With r²SCAN, we obtain for the (10-12) face of trigonal CaIr2P2 (space group #154) a surface formation energy of 1.4 J/m2. With r²SCAN, we obtain for a neutral missing Mn atom (v(Mn)) in hexagonal Tc2MnPd3 (space group #189) (μ_Mn at the Mn-rich limit) a formation enthalpy of 2.1 eV. Calculations on orthorhombic NaCuAl2S4 (space group #31) with r²SCAN yield a volume per atom of 20 Å³/atom. Calculations on the (001) face of tetragonal LuIr2B2 (space group #139) (alternative termination) with GGA-PBEsol yield a vacuum work function of 1.9 eV.